DFT results

Q: What does DFT-PBEsol give for Ca2SSe (R-3m) (-0.75% biaxial strain in the (0001) plane)?
A: The cell volume per atom is 23.6 Å³/atom.

Q: What does DFT-PBEsol give for SnSi2 (P2/m) (remark: without LO-TO splitting)?
A: The highest phonon wavenumber at q = 0 (without LO–TO splitting) is 451 cm⁻¹.

Q: What does PBEsol+DMFT give for FeCoS2 (P-4m2, #115) (lattice parameters set to MnCoS2 values)?
A: The highest long-lived on-site d-electron moment in the paramagnetic (PM) phase is 0.389 μ_B, the largest instantaneous d-electron local moment is 1.966 μ_B and the quasiparticle mass renormalisation is 1.411.

Q: What does DFT-PBEsol give for Ca2AuCu (Amm2, #38)?
A: The Voigt-Reuss-Hill Poisson ratio ν_VRH is 0.304, the longitudinal sound velocity v_l (polycrystalline) is 3.567 km s⁻¹, the v_t (polycrystal) is 1.894 km s⁻¹ and the Debye temperature from elastic constants is 219.3 K.